Computed values

Q: What does PBEsol give for a Co1 Mn1 Si1 V1(110) slab in F4̄3m, #216 (5.9 Å thick)?
A: The average nearest-neighbour interatomic distance is 2.361 angstrom, the vertical distance between the film's topmost and bottommost nuclei is 4.057 angstrom and the min. internuclear distance is 2.312 angstrom.

Q: What does r2SCAN give for an Ag1 Ge1 Sc1(112̄0) slab in P6̄m2, #187 (6.5 Å thick)?
A: The average nearest-neighbour interatomic distance is 2.683 angstrom, the vertical distance between the film's topmost and bottommost nuclei is 4.673 angstrom and the min. internuclear distance is 2.601 angstrom.

Q: What does r2SCAN give for an Ag7 Al1(100) slab in I4/mmm, #139 (8.1 Å thick)?
A: The average nearest-neighbour interatomic distance is 2.783 angstrom, the vertical distance between the film's topmost and bottommost nuclei is 6.279 angstrom and the min. internuclear distance is 2.659 angstrom.

Task: estimate the r2SCAN result for an As1 Ba1 O6 Sb1(112̄0) slab in P312, #149 (5.1 Å thick).
Answer: average nearest-neighbour interatomic distance 1.880 angstrom, vertical distance between the film's topmost and bottommost nuclei 5.011 angstrom and min. internuclear distance 1.649 angstrom

Task: estimate the HSE06 result for a La1 O6 Pb1 Sb1(112̄0) slab in P312, #149 (8.2 Å thick).
Answer: average nearest-neighbour interatomic distance 2.012 angstrom, vertical distance between the film's topmost and bottommost nuclei 7.328 angstrom and min. internuclear distance 1.891 angstrom

Q: What does r2SCAN give for a Ca2 Mg4 Zn1(0001) slab in R3̄m, #166 (22.2 Å thick)?
A: The average nearest-neighbour interatomic distance is 2.980 angstrom, the vertical distance between the film's topmost and bottommost nuclei is 20.55 angstrom and the min. internuclear distance is 2.774 angstrom.

Task: estimate the PBEsol result for a film with its surfaces parallel to the (112̄0) planes of Br6 Ge1 Tl1 Y1 (film thickness ~14 Å, plane indexed on the ordered lattice, Cl replacing the outermost Br atoms).
Answer: average nearest-neighbour interatomic distance 2.684 angstrom, separation of the outermost nuclei along the surface normal 13.28 angstrom and dNN between a substituted site and the rest of the film 2.317 angstrom

Q: What does r2SCAN give for a Cd1 Pb2 S3(100) slab in Imm2, #44 (8.4 Å thick)?
A: The average nearest-neighbour interatomic distance is 2.660 angstrom, the vertical distance between the film's topmost and bottommost nuclei is 6.995 angstrom and the min. internuclear distance is 2.501 angstrom.

Task: estimate the PBEsol result for a (100) film of PdPb2 (about 14 Å thick, with Ge for the outermost Pb).
Answer: average nearest-neighbour interatomic distance 2.746 angstrom, separation of the outermost nuclei along the surface normal 11.75 angstrom and dNN between a substituted site and the rest of the film 2.474 angstrom

Q: What does r2SCAN give for a N2 Te1 Zr2(112̄0) slab in P6₃/mmc, #194 (3.7 Å thick)?
A: The average nearest-neighbour interatomic distance is 2.219 angstrom, the vertical distance between the film's topmost and bottommost nuclei is 3.109 angstrom and the min. internuclear distance is 2.027 angstrom.

Q: What does r2SCAN give for a Ni1 Se4 V2(010) slab in C2/m, #12 (8.3 Å thick)?
A: The average nearest-neighbour interatomic distance is 2.365 angstrom, the vertical distance between the film's topmost and bottommost nuclei is 7.457 angstrom and the min. internuclear distance is 2.281 angstrom.

Task: estimate the r2SCAN result for a Ni1 Pb1 Th1(110) slab in F4̄3m, #216 (11.6 Å thick).
Answer: average nearest-neighbour interatomic distance 2.723 angstrom, vertical distance between the film's topmost and bottommost nuclei 9.713 angstrom and min. internuclear distance 2.587 angstrom

Task: estimate the HSE06 result for a Na2 O6 Te1 Zr1(112̄0) slab in R3̄, #148 (8.3 Å thick).
Answer: average nearest-neighbour interatomic distance 1.967 angstrom and vertical distance between the film's topmost and bottommost nuclei 7.713 angstrom

Q: What does r2SCAN give for an As3 Ta1 W1(100) slab in C2/m, #12 (16.6 Å thick)?
A: The average nearest-neighbour interatomic distance is 2.533 angstrom, the vertical distance between the film's topmost and bottommost nuclei is 14.66 angstrom and the min. internuclear distance is 2.478 angstrom.

Q: What does HSE06 give for the (010) surface of Ta2SnO6 in C2/m (7.7 Å film)?
A: The average nearest-neighbour interatomic distance is 1.892 angstrom, the vertical distance between the film's topmost and bottommost nuclei is 5.929 angstrom and the min. internuclear distance is 1.828 angstrom.

Task: estimate the HSE06 result for an Al2 Ga1 N3(010) slab in Cc, #9 (9.4 Å thick).
Answer: average nearest-neighbour interatomic distance 1.851 angstrom, vertical distance between the film's topmost and bottommost nuclei 7.755 angstrom and min. internuclear distance 1.779 angstrom

Q: What does HSE06 give for an As5 Ga1 In4(100) slab in I4̄m2, #119 (4.2 Å thick)?
A: The average nearest-neighbour interatomic distance is 2.540 angstrom, the vertical distance between the film's topmost and bottommost nuclei is 2.789 angstrom and the min. internuclear distance is 2.401 angstrom.

Task: estimate the PBEsol result for a Ni2 Pu2 Sn1(100) slab in P4/mbm, #127 (3.5 Å thick) (remark: not the ground state).
Answer: average nearest-neighbour interatomic distance 2.489 angstrom, vertical distance between the film's topmost and bottommost nuclei 2.596 angstrom and min. internuclear distance 2.352 angstrom

Q: What does r2SCAN give for a C1 Ge3(100) slab in Imm2, #44 (9.3 Å thick)?
A: The average nearest-neighbour interatomic distance is 1.988 angstrom, the vertical distance between the film's topmost and bottommost nuclei is 8.252 angstrom and the min. internuclear distance is 1.336 angstrom.

Task: estimate the r2SCAN result for a Hf2 N1(001) slab in Pnnm, #58 (9.6 Å thick).
Answer: average nearest-neighbour interatomic distance 2.172 angstrom, vertical distance between the film's topmost and bottommost nuclei 7.879 angstrom and min. internuclear distance 2.066 angstrom

Task: estimate the PBEsol result for a Pb1 S2 Se1 Sn2(001) slab in Cmc2₁, #36 (8.8 Å thick).
Answer: average nearest-neighbour interatomic distance 2.675 angstrom, vertical distance between the film's topmost and bottommost nuclei 5.757 angstrom and min. internuclear distance 2.572 angstrom

Q: What does r2SCAN give for an As2 Ba1 Fe1 Rh1(100) slab in I4̄m2, #119 (7.9 Å thick)?
A: The average nearest-neighbour interatomic distance is 2.560 angstrom, the vertical distance between the film's topmost and bottommost nuclei is 7.052 angstrom and the min. internuclear distance is 2.317 angstrom.

Task: estimate the r2SCAN result for the (010) surface of Zr5TiZn6 in Cmmm (20.7 Å film).
Answer: average nearest-neighbour interatomic distance 2.801 angstrom, vertical distance between the film's topmost and bottommost nuclei 18.73 angstrom and min. internuclear distance 2.744 angstrom

Task: estimate the r2SCAN result for a Sb1 Sc2 Te1(110) slab in P4/mmm, #123 (5.8 Å thick).
Answer: average nearest-neighbour interatomic distance 2.893 angstrom, vertical distance between the film's topmost and bottommost nuclei 3.461 angstrom and min. internuclear distance 2.882 angstrom

Task: estimate the r2SCAN result for a Cd1 Mg2 N2(110) slab in I4/mmm, #139 (6.6 Å thick).
Answer: average nearest-neighbour interatomic distance 2.103 angstrom, vertical distance between the film's topmost and bottommost nuclei 5.013 angstrom and min. internuclear distance 2.065 angstrom

Task: estimate the HSE06 result for a Mo1 O3 Y1(001) slab in Pnma, #62 (10.4 Å thick) (remark: not the ground state).
Answer: average nearest-neighbour interatomic distance 2.096 angstrom, vertical distance between the film's topmost and bottommost nuclei 9.658 angstrom and min. internuclear distance 1.984 angstrom

Q: What does HSE06 give for a Fr2 Nb1 Rb1 Te4(100) slab in I4̄2m, #121 (13.8 Å thick) (remark: doubtful: the cells may differ in a second way, such as a distortion that only some of them made, so their differences needn't come from the stated change)?
A: The average nearest-neighbour interatomic distance is 3.045 angstrom and the vertical distance between the film's topmost and bottommost nuclei is 12.24 angstrom.

Task: estimate the r2SCAN result for an As1 Mo1 Ni1(101̄0) slab in P6̄2m, #189 (15.5 Å thick).
Answer: average nearest-neighbour interatomic distance 2.354 angstrom, vertical distance between the film's topmost and bottommost nuclei 14.56 angstrom and min. internuclear distance 2.246 angstrom

Task: estimate the PBEsol result for a Co4 Fe1 Pt1(101̄0) slab in P6/mmm, #191 (6.9 Å thick).
Answer: average nearest-neighbour interatomic distance 2.310 angstrom, vertical distance between the film's topmost and bottommost nuclei 5.529 angstrom and min. internuclear distance 2.207 angstrom

Q: What does r2SCAN give for an Ag2 Al2 Cu1(112̄0) slab in R3m, #160 (8.6 Å thick)?
A: The average nearest-neighbour interatomic distance is 2.591 angstrom, the vertical distance between the film's topmost and bottommost nuclei is 7.254 angstrom and the min. internuclear distance is 2.410 angstrom.

Q: What does HSE06+D3 give for a free-standing 2D crystal of S1 Se1 Sn1 in C2/m, #12 (2-layer slab)?
A: The average nearest-neighbour interatomic distance is 2.608 angstrom, the separation of the outermost nuclei along the surface normal is 9.480 angstrom and the mean layer spacing is 6.282 angstrom.

Q: What does PBEsol give for an Ag2 La2 Si1 Sn1(112̄0) slab in P3m1, #156 (4.6 Å thick)?
A: The average nearest-neighbour interatomic distance is 2.796 angstrom, the vertical distance between the film's topmost and bottommost nuclei is 3.027 angstrom and the min. internuclear distance is 2.598 angstrom.